DFT results

O3≡Ge• dangling bond near the GeO2/Ge(001) interface, 3.7 Å into the amorphous GeO2 from interface 2, total charge 0, reaction: Ge• + HF → Ge-F + H by r²SCAN (remark: one path at one site in one model; not checked against measurements) → energy of the initial state relative to the neutral dangling bond alone and HF in the gas -0.58 eV, energy of the transition state relative to the neutral dangling bond alone and HF in the gas 1.09 eV, energy of the final state relative to the neutral dangling bond alone and HF in the gas 0.71 eV, reaction energy from separated reactants to separated products 0.78 eV
Si DB with Si_2O backbonding near the HfO2/Si(001) interface, 0.6 Å into the Si from interface 2, the lower (001) face of Si against HfO2, total charge 0, reaction: among the atoms of Si• + HF, a step that breaks Hf-F and O-Hf and forms Si-F by r²SCAN+rVV10 (remark: one path at one site in one model; the reactants have a lower arrangement; not checked against measurements) → energy of the initial state relative to the neutral dangling bond alone and HF in the gas -0.84 eV
Ga dangling bond with two Sb and one O back-bond near the Al2O3/Ga-terminated GaSb(001) interface, 0.2 Å into the GaSb from interface 1, the upper cation-terminated (001) face of GaSb against Al2O3, total charge 0, reaction: Ga• + HF → Ga-F + H by r²SCAN+rVV10 (remark: one path at one site in one model; the released atom ends up bonded, not free; an end point may not be fully relaxed; the path dips below its start; the reactants have a lower arrangement; not checked against measurements) → energy of the initial state relative to the neutral dangling bond alone and HF in the gas -0.34 eV
Si_db (back-bonded to two Si and one O) in the vicinity of the interface of HfO2/SiO2 on a Si(001) substrate (model no. 2), 0.5 Å into the Si from interface 1, the upper (001) face of Si against SiO2, total charge 0, reaction: Si• + HF → Si-F + H by HISS (remark: one path at one site in one model; the released atom ends up bonded, not free; an end point may not be fully relaxed; the reactants have a lower arrangement; not checked against measurements) → energy of the initial state relative to the neutral dangling bond alone and HF in the gas -0.20 eV